lone Cu adatom on Cu(100) precovered with 0.25 ML of O by r2SCAN+rVV10 (remark: the added element's arrangement is assumed) => distance to the nearest Cu atom (at the easiest hop's saddle) 2.30 Å, height above the clean surface's outermost atom (at the easiest hop's saddle) 1.02 Å, Bader charge (at the easiest hop's saddle) 0.17 e, magnitude of its Hirshfeld spin moment (at the easiest hop's saddle) 0.00 μB
isolated Cu adatom on one pseudomorphic Cu layer grown on Ru(0001) by r2SCAN+rVV10 (remark: the added element's arrangement is assumed) => distance to the nearest Cu atom (at its lowest site) 2.35 Å, height above the clean surface's outermost atom (at its lowest site) 1.71 Å, Bader charge (at its lowest site) -0.04 e, magnitude of its Hirshfeld spin moment (at its lowest site) 0.00 μB, energy in the hcp hollow less that in the fcc hollow 0.032 eV
single Ir atom adsorbed on a pseudomorphic Cu single layer on Ir(111) by r2SCAN+rVV10 (remark: the added element's arrangement is assumed) => distance to the nearest Cu atom (at its lowest site) 2.36 Å, height above the clean surface's outermost atom (at its lowest site) 1.60 Å, Bader charge (at its lowest site) -0.38 e, magnitude of its Hirshfeld spin moment (at its lowest site) 1.40 μB, energy in the hcp hollow less that in the fcc hollow 0.110 eV
Mo monomer on a monolayer of Cu strained pseudomorphically to Co(0001) by RPBE (remark: the added element's arrangement is assumed) => distance to the nearest Cu atom (at the easiest hop's saddle) 2.58 Å, height above the clean surface's outermost atom (at the easiest hop's saddle) 2.13 Å, Bader charge (at the easiest hop's saddle) 0.39 e, magnitude of its Hirshfeld spin moment (at the easiest hop's saddle) 4.07 μB
Mo monomer on a monolayer of Cu strained pseudomorphically to Rh(111) by PBEsol (remark: the added element's arrangement is assumed) => distance to the nearest Cu atom (at the easiest hop's saddle) 2.40 Å, height above the clean surface's outermost atom (at the easiest hop's saddle) 1.76 Å, Bader charge (at the easiest hop's saddle) 0.39 e, magnitude of its Hirshfeld spin moment (at the easiest hop's saddle) 3.29 μB
isolated Cu adatom on one pseudomorphic Cu layer grown on Mo(110) by r2SCAN+rVV10 (remark: the added element's arrangement is assumed) => distance to the nearest Cu atom (at the easiest hop's saddle) 2.28 Å, height above the clean surface's outermost atom (at the easiest hop's saddle) 1.53 Å, Bader charge (at the easiest hop's saddle) -0.08 e, magnitude of its Hirshfeld spin moment (at the easiest hop's saddle) 0.00 μB